| crystal | symmetry | case | functional | result |
|---|---|---|---|---|
| rhombohedral Be4HgTe4Se | R3m, no. 160 | - | DFT (r2SCAN) | K0 57 GPa |
| YRhSi2 | Cmcm | (131) surface | r²SCAN+rVV10 | vacuum work function 4.2 eV |
| cubic ReTi3 | Fm-3m, no. 225 | - | DFT (r2SCAN) | heat of formation -0.2 eV/atom |
| monoclinic ordered In0.5Ga0.5Te | Cm, no. 8 | - | r²SCAN+rVV10 | κph,a (300 K, r2SCAN BTE) 1.38 W/(m·K); component of the lattice thermal conductivity tensor along b at 300 K (DFT-r2SCAN, BTE) 6.05 W/(m·K); κL,c(300 K) from DFT (r2SCAN) + phonon BTE 1.79 W/(m·K); mean free path above which phonons carry half of the heat at 300 K (Boltzmann transport, r²SCAN) 46.1 nm; Tr(κL)/3 of the isotopically pure material at 300 K (BTE, r2SCAN functional) 3.25 W/(m·K); τ_4ph⁻¹/τ_tot⁻¹ for heat-carrying modes (r2SCAN-BTE, T = 300 K) 9.5 % |
| (112)-oriented tetragonal PtNiLiSb surface | P4/nmm, no. 129 | non-spin-polarized | DFT (PBEsol) | vacuum work function 4.2 eV |
| orthorhombic Li2Si2O5 (lithium disilicate) | Pbcn, no. 60 | (001)-oriented surface | DFT (r2SCAN) | IP 6.5 eV |
| hexagonal GaPd2Li | P6_3/mmc, no. 194 | - | DFT (r2SCAN) | heat of formation -0.5 eV/atom |
| Tl3AlF6 | R-3 | - | DFT (r2SCAN) | V/N 17 A^3/atom |
| monoclinic Hg2TeF5 | Cm, no. 8 | wavelength: 633, thickness: 10 | r²SCAN, from the optical spectrum | conduction-electron plasma energy 1.94 eV |
| cubic GaMg3N | Pm-3m, no. 221 | - | DFT (r2SCAN) | phonon-limited resistivity at 300 K along the most conductive direction (r2SCAN, with any spin-orbit correction) 13.39 μΩ·cm |
| orthorhombic NiFe2 | Immm, no. 71 | - | G₀W₀@PBEsol | electron lifetime at 2 eV (G0W0 on PBEsol) 2.2 fs; PBEsol+G₀W₀ inelastic mean free path (IMFP) of 2 eV electrons 0.9 nm; PBEsol+G₀W₀ inelastic mean free path (IMFP) of 5 eV electrons 1.2 nm; G0W0/PBEsol hot-hole lifetime at 2 eV 2.9 fs; hole inelastic mean free path at 2 eV (G0W0 on top of PBEsol) 0.6 nm; majority/minority spin ratio of the hot-electron mean free path at 2 eV from one-shot GW on top of PBEsol 27.0 |
| Ga2SbAs | Pna21 | - | r²SCAN+rVV10 | ρ 5.52 g/cm^3; energy above the convex hull of competing phases 26 meV atom⁻¹; cohesive energy of the solid 3.28 eV/atom |
| cubic PtP3 | Im-3, no. 204 | - | DFT (r2SCAN) | net magnetization 0.0 μB/atom |
| hexagonal MoScC2 | P6_3/mmc, no. 194 | - | DFT (r2SCAN) | ρ 6.18 g/cm^3; energy above the convex hull of competing phases 7 meV atom⁻¹; cohesive energy of the solid 6.67 eV/atom; density of states at the Fermi level 0.69 per eV per atom |
| Lu3VO7 | C2/m | - | DFT (r2SCAN) | G 49 GPa; Young's modulus of elasticity 130 GPa |
| cubic WTiBiO6 | F-43m, no. 216 | - | r²SCAN, for the best-conducting or the mean polarisation | energy of the first plasmon for the polarisation of highest conductivity or averaged over polarisations 1.79 eV |